First-principles data

Within r2SCAN meta-GGA, the (100) surface of Zr3Al2 in P42/mnm (ending in half a plane of Zr over 2 Al) is found to have a tensile surface stress τ averaged over in-plane directions of 1.3 N/m.
A Zr dopant on a La site in La2Si2O7 in P1 (1a position (0.31, 0.0, 0.49), optimal growth conditions for forming this defect) was studied in r2SCAN with HSE06 band edges (remark: further charges may be stable), where its defect formation enthalpy with the Fermi energy at midgap equals 0.16 eV.
Within r2SCAN+rVV10 with HSE06 band edges, a Tb-site vacancy in CsTbZnSe3 in Cmcm (remark: further charges may be stable; 4f levels left out) is found to have a (+1/-1) transition level above the valence band of 0.75 eV, a (+1/-1) transition level below the conduction band of 2.24 eV, a (-2/-3) triple acceptor level above the valence band of 1.64 eV and a (-2/-3) triple acceptor level below the conduction band of 1.35 eV.
The (010) facet of C6H12ClCuNO5 in Cc (outermost layer H, subsurface Cl, O, CuCH2, H, OH, N, O, C, C and C2H2) was studied in r2SCAN+rVV10, where its computed forbidden gap width at the crystal surface equals 1.64 eV.
Within r2SCAN+rVV10, the (100) facet of Ca11InSb9 in Iba2 (outermost layer 2 Ca, subsurface Sb) is found to have a specific surface energy of 0.80 J m-2.
A Li dopant on a Sr site in Sr2Sn in Pnma (growth environment most conducive to this defect, lattice site 4c (0.15, 0.25, 0.57)) was studied in r2SCAN with HSE06 band edges, where its E_form at the VBM (q = 0) equals 0.67 eV and its E_form at the VBM (q = -1) equals 0.68 eV.
An Al dopant on a Be site in Zn3BeS4 in I-42m was studied in r2SCAN with HSE06 band edges (remark: further charges may be stable), where its (+1/-1) transition level above the valence band equals 3.68 eV and its (+1/-1) transition level below the conduction band equals 0.32 eV.
The (100) surface of LaCu13 in Fm-3c (ending in half a plane of La over 2 Cu) was studied in r2SCAN meta-GGA, where its specific surface energy equals 1.53 J m-2.